Calculated properties

additional Cl atom in a-Al$_{60}$Ti$_{40}$, single cell, lowest-energy site, Ti neighbors at 2.42, 2.45, 2.45 and 2.50 Å, no ZPE | PBEsol on rescaled r²SCAN geometries (remark: not checked against measurements; a site's energy may be too low, if the glass itself settled; a most stable site has a host atom moved to another place, and a lower one may have been missed; a learned potential made the glass) | lowest site solution energy per atom referenced to gaseous Cl$_2$ -0.81 eV